{"compound": "LaFe6Ni2TlSb24", "space_group": "R-3", "system": "(11-20) surface, no spin", "method": "r2SCAN meta-GGA", "remark": "may be polar", "E_surf [J/m^2]": 0.9}
{"compound": "Ga₂LiCsSe₂Cl₄", "space_group": "P1", "system": "(010) face", "method": "r2SCAN meta-GGA", "E_surf [J/m^2]": 0.2}
{"compound": "HfSr₂O₄", "space_group": "P4₂/ncm", "system": "(110) face", "method": "r2SCAN meta-GGA", "E_surf [J/m^2]": 1.1}
{"compound": "Co₄Cu₃NaO₁₂", "space_group": "Im-3", "system": "(100) face", "method": "r2SCAN meta-GGA", "E_surf [J/m^2]": 1.2}
{"compound": "AlY₃Si₅", "space_group": "P-62m", "system": "(10-10) face", "method": "DFT (PBEsol)", "E_surf [J/m^2]": 0.9}
{"compound": "GaLi₃H", "space_group": "Pm-3m", "system": "(210) face", "method": "r2SCAN meta-GGA", "E_surf [J/m^2]": 0.5}
{"compound": "PdSeS", "space_group": "Pca21", "system": "(100) surface", "method": "r2SCAN+rVV10", "E_surf [J/m^2]": 0.2}
{"compound": "SnPdMg", "space_group": "R-3m", "system": "(01-18) face", "method": "r2SCAN meta-GGA", "E_surf [J/m^2]": 1.0}
{"compound": "PdMgO₃", "space_group": "C2/m", "system": "(10-1) face", "method": "r2SCAN+rVV10", "E_surf [J/m^2]": 1.6}
{"compound": "Ag₃La₂CsTe₅", "space_group": "Cmcm", "system": "(150) face", "method": "r2SCAN+rVV10", "remark": "perhaps lowered by a distortion", "E_surf [J/m^2]": 0.4}
{"compound": "PdK₂PoSe", "space_group": "Imm2", "system": "(011) face", "method": "r2SCAN+rVV10", "remark": "may be polar", "E_surf [J/m^2]": 0.3}
{"compound": "Ta₅N₆", "space_group": "P6₃/mcm", "system": "(20-23) face", "method": "r2SCAN meta-GGA", "E_surf [J/m^2]": 2.3}
{"compound": "ReTi₄Zr₄", "space_group": "R3", "system": "(2-1-13) face", "method": "r2SCAN meta-GGA", "E_surf [J/m^2]": 1.9}
{"compound": "β-BeI₂", "system": "(213) face", "method": "r2SCAN+rVV10", "E_surf [J/m^2]": 0.2}
{"compound": "TlLiNaSb", "space_group": "P4/nmm", "system": "(201) face", "method": "r2SCAN meta-GGA", "remark": "perhaps lowered by a distortion", "E_surf [J/m^2]": 0.3}
{"compound": "Ca2H2Te", "space_group": "I4/mmm", "system": "(001) surface", "method": "r2SCAN meta-GGA", "remark": "may be polar", "E_surf [J/m^2]": 1.6}
{"compound": "GaIn₁₅Zn₄O₄N₁₆", "space_group": "P1", "system": "(100) face", "method": "r2SCAN+rVV10", "E_surf [J/m^2]": 1.4}
{"compound": "BeAg₂SiS₄", "space_group": "I-42m", "system": "(110) face", "method": "r2SCAN meta-GGA", "E_surf [J/m^2]": 0.4}
{"compound": "WBSe3", "space_group": "P-3m1", "system": "(0001) surface", "method": "r2SCAN+rVV10", "E_surf [J/m^2]": 0.1}
{"compound": "NbTi₂Al₂LiO₁₀", "space_group": "Amm2", "system": "(010) face", "method": "r2SCAN meta-GGA", "E_surf [J/m^2]": 1.1}
{"compound": "PdKF₅", "space_group": "P2₁2₁2₁", "system": "(011) face", "method": "r2SCAN meta-GGA", "E_surf [J/m^2]": 0.2}
{"compound": "AlCl₃", "space_group": "I4₁32", "system": "(411) face", "method": "r2SCAN meta-GGA", "E_surf [J/m^2]": 0.1}
{"compound": "AgMgP", "space_group": "F-43m", "system": "(331) face", "method": "r2SCAN meta-GGA", "E_surf [J/m^2]": 0.8}
{"compound": "orthorhombic Ga₂Se₃", "space_group": "Imm2", "system": "(100) face", "method": "r2SCAN+rVV10", "E_surf [J/m^2]": 0.5}
{"compound": "CsCu2Br3", "space_group": "Cmcm", "system": "(221) surface", "method": "r2SCAN+rVV10", "E_surf [J/m^2]": 0.2}
{"compound": "chalcopyrite ZnGeSb₂", "system": "(114) face", "method": "r2SCAN+rVV10", "E_surf [J/m^2]": 0.7}
{"compound": "K2InGaSn4", "space_group": "P21", "system": "(10-1) surface", "method": "r2SCAN+rVV10", "E_surf [J/m^2]": 0.5}
{"compound": "NaAlAs4", "space_group": "Pnma", "system": "(001) surface", "method": "r2SCAN+rVV10", "remark": "may be polar", "E_surf [J/m^2]": 0.7}
{"compound": "SnGaKSi₄P₂", "space_group": "P3m1", "system": "(0001) face", "method": "r2SCAN+rVV10", "E_surf [J/m^2]": 0.6}
{"compound": "SnTh₅O₁₂", "space_group": "Pca2₁", "system": "(100) face", "method": "r2SCAN meta-GGA", "E_surf [J/m^2]": 1.9}
{"compound": "Re₂WTi", "space_group": "R-3m", "system": "(01-15) face", "method": "DFT (PBEsol)", "E_surf [J/m^2]": 3.7}
{"compound": "BC₂N", "space_group": "R3m", "system": "(01-15) face", "method": "r2SCAN meta-GGA", "remark": "may be polar", "E_surf [J/m^2]": 3.8}